IrNiSi2(010) surface (Pmc2_1), t_film = 6.0 Å / r2SCAN (remark: doubtful: it includes the strain energy of another functional's geometry) / surface formation energy 2.88 J/m^2
ZnSe(110) surface, t_film = 6.0 Å / revPBE+D3(BJ) (remark: doubtful: it includes the strain energy of another functional's geometry) / surface formation energy 0.69 J/m^2 [experiment: surface energy 0.6 J/m² ((110) face, fracture energy, fracture experiments)]
YSc2InN4(100) surface (I-4m2), t_film = 11.6 Å / LDA (remark: doubtful: it includes the strain energy of another functional's geometry) / surface formation energy 1.29 J/m^2
zinc-blende AlP (F-43m), (110) surface, 11.6 Å film / PBE / surface formation energy 0.90 J/m^2
MgSnO2(010) surface (P2_1/m), t_film = 5.3 Å / LDA (remark: doubtful: it includes the strain energy of another functional's geometry) / surface formation energy 1.02 J/m^2
PbF2(001) surface (P4_12_12), t_film = 10.0 Å / PBEsol / surface formation energy 0.34 J/m^2
rock-salt PbSe(001) surface (Fm-3m), t_film = 6.2 Å / r2SCAN / surface formation energy 0.17 J/m^2
Mg2BeCd2Te5(11-20) surface (R3m), t_film = 9.0 Å / PBE / surface formation energy 0.19 J/m^2
Li2GaPTe(110) surface (P4/mmm), t_film = 10.2 Å / r2SCAN (remark: doubtful: it includes the strain energy of another functional's geometry) / surface formation energy 0.28 J/m^2
MgCuAl2 (Cmcm), (001) surface, 3.6 Å film / MACE-MPA-0 (machine-learned potential) / surface formation energy 1.26 J/m^2
W2MoSi6 (Fmmm), (001) surface, 13.6 Å film / PBEsol / surface formation energy 2.57 J/m^2
GaAlO3(11-20) surface (R-3), t_film = 4.9 Å / SevenNet-0 (machine-learned potential) / surface formation energy 1.38 J/m^2